| Compound | Space group | Case | Theory | Remark | Result | observed |
|---|---|---|---|---|---|---|
| Li₃Al₂GaO₆ | Cm | - | r²SCAN | doubtful | hole effective mass m_h* harmonically averaged over directions 1.548 m_e | - |
| Ca₂Pb₄Te₂Se₃S | Pmmm | - | r2SCAN-L | doubtful | hole effective mass m_h* harmonically averaged over directions 0.187 m_e | - |
| Pb₄SnTe₅ | I4/mmm | - | GAM | - | hole effective mass m_h* harmonically averaged over directions 0.129 m_e | - |
| SrCaB₄C₄ | I422 | - | PBEsol | - | hole effective mass m_h* harmonically averaged over directions 0.512 m_e; Hill-averaged shear modulus G_H 96.74 GPa; aggregate Young's modulus Y (VRH) 235.2 GPa; largest normal-mode wavenumber at the simulation cell's Brillouin-zone center 1282 1/cm; energy of mixing ΔE_mix (reference states: SrB₂C₂ and CaB₂C₂, both in space group I4/mcm) 12.00 meV/atom; Poisson's ratio (Voigt–Reuss–Hill average) 0.216 | - |
| CsRhSe2 | R3m | - | r²SCAN | - | hole effective mass m_h* harmonically averaged over directions 1.196 m_e | - |
| Sr₂Ca₄SeTe₅ | C2/m | - | PBEsol | - | hole effective mass m_h* harmonically averaged over directions 0.324 m_e; energy of mixing ΔE_mix (reference states: Sr₆SeTe₅ and Ca₆SeTe₅, both in space group C2/m) 8.042 meV/atom | - |
| Tl₂MnSiSe₄ | I-42m | - | r²SCAN | not the ground state | hole effective mass m_h* harmonically averaged over directions 0.756 m_e; largest atomic spin magnetic moment 4.459 Bohr magnetons | - |
| Pb₃ZnSTe₃ | Amm2 | - | GAM | doubtful: it relaxed to a cell whose proportions differ from the given one's by over 8% | hole effective mass m_h* harmonically averaged over directions 0.433 m_e | - |
| K₂NaH₃Cl₆ | C2/m | - | r²SCAN | doubtful | hole effective mass m_h* harmonically averaged over directions 1.551 m_e | - |
| LiYI4 | P2/m | - | rev-vdW-DF2 | doubtful | hole effective mass m_h* harmonically averaged over directions 0.839 m_e | - |
| Cu2MoSe4 | I-42m | sheet, 2 layers | LDA | - | hole effective mass m_h* harmonically averaged over directions 0.555 m_e | - |
| CaIn₂O₄ | Cmcm | - | r²SCAN | doubtful | hole effective mass m_h* harmonically averaged over directions 1.313 m_e | - |
| BaPbCa₂SbBiS | I4mm | - | TASK | - | hole effective mass m_h* harmonically averaged over directions 0.390 m_e | - |
| CdS | Cmc2₁ | - | BLYP | - | hole effective mass m_h* harmonically averaged over directions 0.333 m_e | CdS (wurtzite, P63mc): hole mass = 0.8 m_e |
| WMo₄S₁₀ | Cm | two-dimensional (2D) nanosheet, 1-layer slab | optB88-vdW | - | hole effective mass m_h* harmonically averaged over directions 2.480 m_e | - |
| BaSbSe2F | P21/c | - | rev-vdW-DF2 | doubtful: differences from other cells or methods may come from unequal k-meshes, smearings or other settings | hole effective mass m_h* harmonically averaged over directions 2.653 m_e | - |
| BeZn₂SSe₂ | Imm2 | - | HLE17 | - | hole effective mass m_h* harmonically averaged over directions 0.469 m_e | - |
| WMoS₂Se₂ | C2/m | - | vdW-DF3-opt2 | - | hole effective mass m_h* harmonically averaged over directions 1.044 m_e | - |
| Cd₃O₂S | Cc | - | r2SCAN+rVV10 | - | hole effective mass m_h* harmonically averaged over directions 0.211 m_e | - |
| Bi₂SSeTe | P2₁/m | - | rev-vdW-DF2 | doubtful: the gap is so narrow that the bands may be inverted | hole effective mass m_h* harmonically averaged over directions 0.168 m_e | - |
| PdTl₂Br₆ | Fm-3m | - | r²SCAN | doubtful | hole effective mass m_h* harmonically averaged over directions 1.171 m_e | - |
| ScIn2Ga2N5 | Cm | - | optB86b-vdW | doubtful | hole effective mass m_h* harmonically averaged over directions 0.495 m_e | - |
| Zn₄As₅P₃ | P1 | - | HSE06 | doubtful | hole effective mass m_h* harmonically averaged over directions 0.645 m_e | - |
| As₄Se₃SBr₄ | Cm | - | BEEF-vdW | - | hole effective mass m_h* harmonically averaged over directions 1.408 m_e; energy of mixing ΔE_mix (reference states: AsSBr and AsSeBr, both in space group P21/m) 1.308 meV/atom | - |
| In₂Al₂S₃Se | - | two-dimensional (2D) nanosheet | r²SCAN | doubtful | hole effective mass m_h* harmonically averaged over directions 3.340 m_e | - |
| BiSbSSeTe | Pm | - | r2SCAN+D3(BJ) | - | hole effective mass m_h* harmonically averaged over directions 0.261 m_e; energy of mixing ΔE_mix (reference states: Sb₂SSeTe and Bi₂SSeTe, both in space group Pm) -2.608 meV/atom | - |
| MgPb2SSe2 | Imm2 | - | PBEsol | - | hole effective mass m_h* harmonically averaged over directions 0.210 m_e; Hill-averaged shear modulus G_H 27.01 GPa; aggregate Young's modulus Y (VRH) 70.14 GPa; Poisson's ratio (Voigt–Reuss–Hill average) 0.298; longitudinal wave speed c_L in a polycrystal 3.665 km s⁻¹ | - |
| Sn₅CdTeSe₅ | Cm | - | BEEF-vdW | - | hole effective mass m_h* harmonically averaged over directions 0.183 m_e | - |
| GeC | P4₂/mnm | - | r2SCAN+D3(BJ) | - | hole effective mass m_h* harmonically averaged over directions 0.555 m_e | - |
| MgHgZnCdS₄ | Pm | - | r²SCAN | - | hole effective mass m_h* harmonically averaged over directions 0.467 m_e; energy of mixing ΔE_mix (reference states: MgHgZn₂S₄ and MgHgCd₂S₄, both in space group R3m) -1.552 meV/atom | - |
| Rb2In2Se3S | Pm | - | HSE06 | doubtful | hole effective mass m_h* harmonically averaged over directions 0.685 m_e | - |
| HfTiSnS₆ | Cm | two-dimensional (2D) nanosheet, 2L | rVV10 | - | hole effective mass m_h* harmonically averaged over directions 0.446 m_e | - |